Th$_2$Si (I4/m, #87) by DFT (r2SCAN) → formation enthalpy -0.56 eV/atom